[rev-vdW-DF2] W2Se3Te (P3m1), -3% uniaxial strain along [11-20], other dimensions held (remark: doubtful): electron effective mass = 0.43 electron masses
[DFT-PBEsol] SnSiO4 (Cmmm), +0.5% biaxial strain in the (010) plane: electron effective mass = 0.26 electron masses
[DFT-PBEsol] tetragonal sodium metaniobate (P4/mbm), +1% biaxial strain in the (100) plane: electron effective mass = 0.40 electron masses
[DFT-PBE] AuLi7O4 (R-3m): electron effective mass = 1.60 electron masses